Calculated properties

MACE-MPA-0 (machine-learned potential) predicts that TiCu5 (space group Cmmm) has a compression modulus of 128 GPa.